Calculated properties

- GaAsO4 in Cmmm: r²SCAN elongation of the equilibrium morphology 1.1, flatness of the equilibrium crystal shape 2.35, percentage area of the main crystallographic form in the equilibrium habit 50 %, area-averaged γ of the equilibrium crystal shape (ECS) 0.966 J m⁻², ΔEf (5 nm particle) -1.530 eV atom⁻¹, sphericity of the Wulff shape 0.80
- D019 InTi3: r²SCAN+rVV10 elongation of the equilibrium morphology 1.05, flatness of the equilibrium crystal shape 1, percentage area of the main crystallographic form in the equilibrium habit 42 %, area-averaged γ of the equilibrium crystal shape (ECS) 2.10 J m⁻², ΔEf (5 nm particle) 0.103 eV atom⁻¹, sphericity of the Wulff shape 0.96
- GeSi3Te4 in Pm-3m: r²SCAN+rVV10 elongation of the equilibrium morphology 1, flatness of the equilibrium crystal shape 1, area-averaged γ of the equilibrium crystal shape (ECS) 0.376 J m⁻², ΔEf (5 nm particle) 0.264 eV atom⁻¹, sphericity of the Wulff shape 0.95
- Zn2PdTi3 in P4mm: r²SCAN+rVV10 elongation of the equilibrium morphology 1.02, flatness of the equilibrium crystal shape 1, percentage area of the main crystallographic form in the equilibrium habit 34 %, area-averaged γ of the equilibrium crystal shape (ECS) 2.08 J m⁻², ΔEf (5 nm particle) -0.102 eV atom⁻¹, sphericity of the Wulff shape 0.95
- Hg12Li in Im-3: r²SCAN+rVV10 elongation of the equilibrium morphology 1, flatness of the equilibrium crystal shape 1, percentage area of the main crystallographic form in the equilibrium habit 36 %, area-averaged γ of the equilibrium crystal shape (ECS) 0.48 J m⁻², ΔEf (5 nm particle) 0.020 eV atom⁻¹, sphericity of the Wulff shape 0.98
- AlMoZr in Amm2: r²SCAN elongation of the equilibrium morphology 1.05, flatness of the equilibrium crystal shape 1.04, area-averaged γ of the equilibrium crystal shape (ECS) 2.18 J m⁻², ΔEf (5 nm particle) -0.066 eV atom⁻¹, sphericity of the Wulff shape 0.97
- stannite Cu2ZnGeSe4 in I-42m: r²SCAN+rVV10 elongation of the equilibrium morphology 1, flatness of the equilibrium crystal shape 1.16, area-averaged γ of the equilibrium crystal shape (ECS) 0.60 J m⁻², ΔEf (5 nm particle) -0.318 eV atom⁻¹, sphericity of the Wulff shape 0.95, area fraction of {001} facets in the Wulff shape 13.4 %
- Y6SbO12 in R-3: r²SCAN elongation of the equilibrium morphology 1.01, flatness of the equilibrium crystal shape 1, percentage area of the main crystallographic form in the equilibrium habit 74 %, area-averaged γ of the equilibrium crystal shape (ECS) 0.96 J m⁻², ΔEf (5 nm particle) -3.268 eV atom⁻¹, sphericity of the Wulff shape 0.86
- ZnGa2SiAs4 in I-42m: r²SCAN+rVV10 elongation of the equilibrium morphology 1.04, flatness of the equilibrium crystal shape 1, percentage area of the main crystallographic form in the equilibrium habit 51 %, area-averaged γ of the equilibrium crystal shape (ECS) 0.924 J m⁻², ΔEf (5 nm particle) -0.193 eV atom⁻¹, sphericity of the Wulff shape 0.94
- HfGeO4 in I41/a: r²SCAN elongation of the equilibrium morphology 1, flatness of the equilibrium crystal shape 1.27, percentage area of the main crystallographic form in the equilibrium habit 28 %, area-averaged γ of the equilibrium crystal shape (ECS) 1.516 J m⁻², ΔEf (5 nm particle) -2.712 eV atom⁻¹, sphericity of the Wulff shape 0.94
- CoVB3 in Cmcm: r²SCAN+rVV10 elongation of the equilibrium morphology 1.03, flatness of the equilibrium crystal shape 1.03, area-averaged γ of the equilibrium crystal shape (ECS) 2.902 J m⁻², ΔEf (5 nm particle) -0.426 eV atom⁻¹, sphericity of the Wulff shape 0.90
- Co2Fe5 in R-3m: r²SCAN elongation of the equilibrium morphology 1.018, flatness of the equilibrium crystal shape 1, area-averaged γ of the equilibrium crystal shape (ECS) 2.76 J m⁻², ΔEf (5 nm particle) 0.100 eV atom⁻¹, sphericity of the Wulff shape 0.97